DFT results

Task: estimate the DFT (PBE) result for the (001) facet of LiGe (lithium germanide) (space group I41/amd) (film 5.7 angstroms in thickness) (remark: doubtful).
Answer: N(E) within ~0.2 eV of E_F 0.176 states/eV per atom

Q: What does DFT (LDA) give for a (001)-oriented slab of LiZn intermetallic (roughly 7 Å in thickness, outermost Li sites occupied by Cd)?
A: The vacuum work function is 4.25 eV.